Simulation summary

oxygen vacancy near the interface of (1-100)-oriented GaN with SiO2 (d = 1.4 Å from interface 2 into a-SiO2, local coordination 2 × Si) was studied in HSE06 hybrid DFT (remark: one site in one model; a metastable level; this method missed its lab check; includes rebonding), where its position of the vertical 0 → +1 level above the top of the valence band of GaN equals -0.02 eV, its Franck-Condon relaxation energy in charge state +1 after the vertical transition from 0 equals 1.19 eV and its mass-weighted distortion ΔQ (+1/0) equals 12.2 amu^½ Å. a Ga vacancy near the interface of Al2O3 on GaN(0001) (6.1 Å into GaN from interface 1, Ga-face GaN (0001) / Al2O3, 4-fold N coordination) was studied in HSE06 hybrid DFT (remark: one site in one model; a metastable level; the defect moves or rebonds away from this site; this method missed its lab check; includes rebonding), where its position of the vertical +3 → +2 level above the top of the valence band of GaN equals 2.13 eV, its Franck-Condon relaxation energy in charge state +2 after the vertical transition from +3 equals 1.20 eV, its position of the vertical +2 → +3 level above the top of the valence band of GaN equals -0.34 eV, its Franck-Condon relaxation energy in charge state +3 after the vertical transition from +2 equals 1.26 eV and its mass-weighted distortion ΔQ (+3/+2) equals 14.2 amu^½ Å. an N vacancy near the interface of Si3N4 on polar GaN surfaces (6.0 Å into GaN from interface 2, N-face GaN (000-1) / Si3N4, 4-fold Ga coordination) was studied in HSE06 hybrid DFT (remark: one site in one model; a metastable level; this method missed its lab check), where its position of the vertical +3 → +2 level above the top of the valence band of GaN equals 1.31 eV, its Franck-Condon relaxation energy in charge state +2 after the vertical transition from +3 equals 0.90 eV and its mass-weighted distortion ΔQ (+3/+2) equals 3.9 amu^½ Å. H_i near the interface of Al0.25Ga0.75N grown pseudomorphically on GaN(0001) (2.7 Å from interface 1 on the GaN side, Ga-polar GaN(0001)/Al0.25Ga0.75N, bound to 1 N in the +1 charge state and 3 Ga in the -1 state) was studied in HSE06 hybrid DFT (remark: one site in one model; one charge is only metastable; its depth differs with its charge; this method missed its lab check; includes rebonding), where its position of the vertical 0 → +1 level above the top of the valence band of GaN equals 0.04 eV, its Franck-Condon relaxation energy in charge state +1 after the vertical transition from 0 equals 3.70 eV and its mass-weighted distortion ΔQ (+1/0) equals 7.4 amu^½ Å.